Simulation summary

* C at the Σ3 (112)[1-10] symmetric tilt grain boundary (coherent twin) in bcc W, interstitial, 8.13 solute atoms per nm²: PBEsol with spin–orbit coupling + Landauer transport (remark: the same calculation in r2SCAN missed its lab check on pure metals' clean boundaries; may not be converged) specific resistance added to the clean boundary's 0.51 fΩ m², specific resistance 1.70 fΩ m², mean electron reflection probability 57.0 %, Landauer conductance per area 0.3357 ×10¹⁵ S/m²
* orthorhombic Sb2Se3 [Pnma], interstitial Mg: HSE06 (remark: a further charge may be stable; a lower state may be missing; the guest may have taken a host atom's site; this method missed its lab check) lowest stable charge 0.00 e
* the third transition state in the aqueous cleavage of the Si-Ge bond of SiH(GeH3)2-GeH3 (a cluster model of SiGe) by NH2O⁻, 3 further explicit waters, etchant at 1 mol/L, associative path; at this point: H transfer: ωB97M-V/SMD//B3LYP-D4 intrinsic atomic orbital charge on the central Si 0.73 e, intrinsic atomic orbital charge on the leaving Ge -0.03 e
* SnO2 [P42/mnm], (110) surface, rutile-type structure, 16.8 Å slab, relaxed in the 1×1 cell, cut between atomic planes 0.75 Å apart, with O outermost on both sides, for the Sn atom 1.45 Å below the outermost atom: r2SCAN outward displacement from the bulk site -0.09 Å, lateral displacement from the bulk site 0.00 Å, Bader charge 2.50 e, shortest Sn-O distance 1.99 Å
* LiNbO3-type lithium tantalate, Fe$_{\mathrm{i}}$: r²SCAN with HSE06 band edges (remark: a lower state may be missing; less sure for a partly filled d or f shell; the host's gap is unsure; the guest may have taken a host atom's site) transition level above valence band (+3/+2) 3.29 eV, transition level below conduction band (+3/+2) 2.15 eV, transition level above valence band (+2/+1) 4.49 eV, transition level below conduction band (+2/+1) 0.94 eV, transition level above valence band (+1/0) 4.88 eV, transition level below conduction band (+1/0) 0.56 eV
* InGaZnO$_{4}$ in the amorphous state, In atom (bonded to 5 O; 3.20 Å from the defect) at an O vacancy with one H 2.2 Å away (charge -1; as H on metal; the missing O was bonded to 1 In, 1 Ga and 1 Zn; the metals nearest to the vacant site are In at 1.6 Å, Ga at 1.7 Å, Zn at 2.5 Å, Zn at 2.7 Å and Ga at 3.7 Å): HSE06 on r²SCAN geometries (remark: such values missed their lab check, which had only other elements; a learned potential made the glass; metals trap two of the electrons, and in HSE06 such forms are almost never as stable as charge +1) quadrupole coupling C_Q of ¹¹⁵In -236 MHz
* Si–Si bond rupture in aqueous medium with HF as the etching species (silicon represented by the cluster SiH$_{2}$(SiH$_{3}$)–SiH$_{3}$), 4 extra explicit H2O, [etchant] = 1 M, associative alternative to the lowest pathway found: DLPNO-CCSD(T)/CBS//B3LYP-D4 plus ωB97M-V/SMD solvation (remark: this method missed its lab check) Gibbs energy barrier at 25 °C (largest rise from the reactants or any minimum reached first) 123.2 kJ/mol
* the transition state of the gas-phase protolysis SiHCl3 + HBr → SiBrCl3 + H2, singlet path: ωB97X-D3(BJ) magnitude of the imaginary frequency 896 cm-1, Si-H distance (additional bond between the two reactants) 1.80 Å, Si-H Mayer bond order (additional bond between the two reactants) 0.22, total Hirshfeld charge on the first reactant's atoms 0.11 e
* wurtzite GaN [P63mc], Be on Ga's site next to Fe on Ga's site, charge -1, spin 5/2, about C1 symmetry, nucleus: Ga with 4 N at 1.93 to 1.96 Å, 3.22 Å from the atom with the most spin: HSE06 quadrupole coupling eQVzz/h of ⁶⁹Ga -3.22 MHz, field-gradient asymmetry η 0.78, net spin on the atom (in its Voronoi cell) 0.009 electrons, net s spin on the atom (in its PAW sphere) 0.002 electrons, net p spin on the atom (in its PAW sphere) 0.004 electrons, net d spin on the atom (in its PAW sphere) 0.004 electrons
* bilayer of GaSe-type GaInSe2 (Se-Ga-In-Se from the bottom) on GaSe-type GaInSe2 (Se-In-Ga-Se from the bottom) in AbbA BaaB stacking, bottom-up stacking notation, uppercase anions: optB86b-vdW (remark: not checked against measurements) valence band maximum relative to the vacuum above -5.878 eV, conduction band minimum relative to the vacuum above -4.819 eV
* clean NiSi(010) (Pnma setting, b the shortest axis), Cl atom (bonded to Ga) of intact adsorbed GaCl3, adsorbed at an areal density of 0.89/nm²: r²SCAN ΔSCF on r²SCAN+rVV10 geometries (remark: its lab check passed, but had no case like this; the thin slab distorts; the surface is metastable, as it has a lower form; partly dissociated, with a bond stretched by over 18%; at best metastable, as a reacted form is lower; a charge-transfer final state, so the main line may lie higher) core-level Cl 2p3/2 binding energy (from the Fermi level, calibrated to one measured line) 198.51 eV
* H$_{3}$PO$_{4}$ + SiH(OH)(GeH$_{3}$)$_{2}$ → H$_{2}$O + P(O)(OH)$_{2}$(OSiH(GeH$_{3}$)$_{2}$) in aqueous solution, 1 M in pure H2O, no dissociation, no explicit solvent waters: ωB97M-V/C-PCM//B3LYP-D4 (remark: checked against only a few measurements) Gibbs energy of reaction at 25 °C 12.2 kJ/mol
* a shorted capacitor of polar (Pca21) Hf0.5Zr0.5O2 (001) between O-ended RuO2(100) electrodes, 8 cation planes thick, ordered alloy, rutile RuO2 strained to fit the film, abrupt single-domain model, polarization counted from cubic fluorite, with 1 O added for each outermost cation at its top interface, polarized away from the top interface: RPBE on r²SCAN+rVV10 geometries (remark: not checked against measurements; an energy is sensitive to spin; the reference film became distorted at an interface; includes any change in the interface's reconstruction) energy change from the stoichiometric interface (relative to O2 at 0 K, uncorrected) 0.94 eV per O added
* clean (110)-oriented RuAl surface, surface Ru atom (bonded to 6 Al and 4 Ru, and to 3 C of the adsorbate; 0.4 Å above the adsorbate-free surface's top heavy atom) beside intact adsorbed (2,4-dimethylpentadienyl)(ethylcyclopentadienyl)ruthenium, adsorbed at an areal density of 1.00/nm²: r²SCAN+rVV10 (remark: partly dissociated, with a bond stretched by over 18%) shortest bond length Ru-Al 2.56 Å, longest bond length Ru-Al 2.89 Å, shortest bond length Ru-Ru 2.91 Å, longest bond length Ru-Ru 3.24 Å, shortest bond length Ru-C (to the adsorbate) 2.14 Å, longest bond length Ru-C (to the adsorbate) 2.30 Å
* the reactant complex of the gas-phase protolysis Mo((CH3)3CN)2(N(CH3)2)2 + HCOOH → Mo((CH3)3CN)2(N(CH3)2)(HCOO) + HN(CH3)2, singlet: ωB97M-V//ωB97X-D3(BJ) (remark: not checked against measurements) enthalpy at 298 K relative to the separated reactants -45.5 kJ/mol
* α-quartz silica, (Sn$_{\mathrm{Si}}$ + Al$_{\mathrm{Si}}$) complex, spin state with total moment 2 μB for defect charge +1 and 1 μB for defect charge 0, metastable form of the defect at charge 0: HISS (remark: from an extrapolated curve; such values missed their lab check) relaxation energy (charge +1, from the geometry of charge 0) 1.35 eV, Huang Rhys factor (charge +1, from the geometry of charge 0) 39